At the SevenNet-0 (machine-learned potential) level, LaAuZn2Si (lanthanum gold zinc silicide) (Imm2) shows a lowest q = 0 optical phonon frequency ν_opt (minus sign if imaginary) of 49.73 cm⁻¹.
At the MACE-MPA-0 (machine-learned potential) level, HfVO4 (hafnium vanadium oxide) (Pmmm) shows a lowest q = 0 optical phonon frequency ν_opt (minus sign if imaginary) of -247.2 cm⁻¹.
At the DFT-PBEsol level, intermetallic Ti5Ru6Al (Immm) shows a lowest q = 0 optical phonon frequency ν_opt (minus sign if imaginary) of 140.3 cm⁻¹.
According to SevenNet-0 (machine-learned potential), YSc2PtGa3Ge2 (Amm2) has a lowest q = 0 optical phonon frequency ν_opt (minus sign if imaginary) of 65.55 cm⁻¹.
At the DFT-PBEsol level, Fe2PdAl2B2 (iron palladium aluminum boride) (Cmmm) shows a lowest q = 0 optical phonon frequency ν_opt (minus sign if imaginary) of 95.52 cm⁻¹.
According to DFT-PBEsol, Pd6Au5Ag (P2/m) has a lowest q = 0 optical phonon frequency ν_opt (minus sign if imaginary) of 66.52 cm⁻¹.
At the EAM (force field) level, intermetallic Pt4Ag5 (I4/mmm) shows a lowest q = 0 optical phonon frequency ν_opt (minus sign if imaginary) of 65.72 cm⁻¹.
At the MACE-MPA-0 (machine-learned potential) level, ScAlTa2O8 (Cmmm) shows a lowest q = 0 optical phonon frequency ν_opt (minus sign if imaginary) of 37.46 cm⁻¹.
According to DFT-PBEsol, Hf6InN (hafnium indium nitride) (R-3) has a lowest q = 0 optical phonon frequency ν_opt (minus sign if imaginary) of 56.38 cm⁻¹.
At the SevenNet-l3i5 (machine-learned potential) level, HfV2B6 (P6/mmm) shows a lowest q = 0 optical phonon frequency ν_opt (minus sign if imaginary) of 173.2 cm⁻¹.
According to PET-OMAD-S (machine-learned potential), intermetallic Ag6ZnGa5 (C2/m) has a lowest q = 0 optical phonon frequency ν_opt (minus sign if imaginary) of 51.97 cm⁻¹.
According to SevenNet-0 (machine-learned potential), ScIrO4 (scandium iridium oxide) (P2_1/c) has a lowest q = 0 optical phonon frequency ν_opt (minus sign if imaginary) of 71.00 cm⁻¹.
At the PET-MAD-S 1.6 (machine-learned potential) level, WRuGe2 (tungsten ruthenium germanide) (Fm-3m) shows a lowest q = 0 optical phonon frequency ν_opt (minus sign if imaginary) of 128.9 cm⁻¹.
At the PET-OMAD-S (machine-learned potential) level, CaIn2Ir4Ge4 (calcium indium iridium germanide) (I-42m) shows a lowest q = 0 optical phonon frequency ν_opt (minus sign if imaginary) of 51.00 cm⁻¹.
According to DFT-PBEsol, intermetallic Au2Sn3 (P6_3/mmc) has a lowest q = 0 optical phonon frequency ν_opt (minus sign if imaginary) of 26.21 cm⁻¹.
According to DFT-PBEsol, HfTa2Nb2 (R-3m) has a lowest q = 0 optical phonon frequency ν_opt (minus sign if imaginary) of 88.53 cm⁻¹.
According to DFT-PBEsol, Ba4InO (barium indium oxide) (I4_1/a) has a lowest q = 0 optical phonon frequency ν_opt (minus sign if imaginary) of 15.51 cm⁻¹.
At the PET-OMat-S (machine-learned potential) level, ScIn2AlN4 (I-4) shows a lowest q = 0 optical phonon frequency ν_opt (minus sign if imaginary) of 136.9 cm⁻¹.
At the DFT-PBEsol level, HfZrB4 (P6/mmm) shows a lowest q = 0 optical phonon frequency ν_opt (minus sign if imaginary) of 186.6 cm⁻¹.
According to DFT-PBEsol, LaPt2Ge (Cmcm) has a lowest q = 0 optical phonon frequency ν_opt (minus sign if imaginary) of 55.59 cm⁻¹.
At the DFT-PBEsol level, intermetallic Mg2Rh3In (P4/mmm) shows a lowest q = 0 optical phonon frequency ν_opt (minus sign if imaginary) of 102.3 cm⁻¹.
At the PET-OMat-S (machine-learned potential) level, intermetallic WMoCr (P3m1) shows a lowest q = 0 optical phonon frequency ν_opt (minus sign if imaginary) of 148.6 cm⁻¹.
According to MACE-MPA-0 (machine-learned potential), Co2PtNi4 (Imm2) has a lowest q = 0 optical phonon frequency ν_opt (minus sign if imaginary) of 75.84 cm⁻¹.
At the DFT-PBEsol level, ordered RuGe0.5Sn0.5 (P4/mmm) shows a lowest q = 0 optical phonon frequency ν_opt (minus sign if imaginary) of 106.0 cm⁻¹.